Calculated properties

[DFT-PBEsol] orthorhombic MnPd2Si (space group Cmcm, no. 63): net spin moment = 1.0 Bohr magnetons per atom
[DFT-PBEsol] hexagonal FeNiPt (space group P-6m2, no. 187): net spin moment = 1.3 Bohr magnetons per atom
[DFT (r2SCAN)] ScFeSiSe (space group C2/m), 2 + 2 superlattice: net spin moment = 0.6 Bohr magnetons per atom
[DFT (r2SCAN)] tetragonal CrFeNi8 (space group P4/m, no. 83), SL with (m, n) = (1, 1): net spin moment = 1.1 Bohr magnetons per atom
[r2SCAN0] triclinic MgMnMo2O8 (space group P-1, no. 2), SL with (m, n) = (2, 2) (remark: not the ground state): net spin moment = 0.4 Bohr magnetons per atom
[DFT-PBEsol] tetragonal Fe2Ge2PdPt (space group P4mm, no. 99): net spin moment = 0.6 Bohr magnetons per atom
[HISS] tetragonal ordered Mo0.5W0.5FePt2 (space group P4/mmm, no. 123), SL with (m, n) = (2, 2): net spin moment = 0.9 Bohr magnetons per atom
[rMS-RPBEl] rhombohedral CuMnZn3Zr (space group R3m, no. 160): net spin moment = 0.3 Bohr magnetons per atom
[PBEsol+U] orthorhombic As2Ca2Eu2O (space group Cmm2, no. 35), SL with (m, n) = (2, 2): net spin moment = 2.0 Bohr magnetons per atom
[GAM] CrHfCN (space group I-4m2), 1 + 1 superlattice: net spin moment = 0.6 Bohr magnetons per atom
[DFT-PBEsol] rhombohedral CuHgMn2Zn6Zr2 (space group R3m, no. 160), SL with (m, n) = (2, 2): net spin moment = 0.2 Bohr magnetons per atom
[DFT-PBEsol] tetragonal ordered Zr0.5Ti0.5MnCoGa (space group P-4m2, no. 115), SL with (m, n) = (2, 2): net spin moment = 0.2 Bohr magnetons per atom